Computed values

The (100) surface of Mn4GaAl5 (space group C2/m) (11.8 Å film) was studied in WC, where its work function Φ equals 4.32 eV.